ordered Mg0.5Zn0.5O (Pmc21), carbon on the oxygen site, chemically ordered alloy, host site 2a with 2 Mg/2 Zn coordination, d_avg = 1.98 Å
functional: DFT (r2SCAN)
nearest-neighbour distance dNN of C (neighbour: O), charge +6: 1.30 Å
magnitude of the C displacement from its lattice site for defect charge +6: 2.10 Å
nearest-neighbour distance dNN of C (neighbour: O), charge +4: 1.29 Å
magnitude of the C displacement from its lattice site for defect charge +4: 2.05 Å
nearest-neighbour distance dNN of C (neighbour: O), charge +2: 1.30 Å
magnitude of the C displacement from its lattice site for defect charge +2: 2.38 Å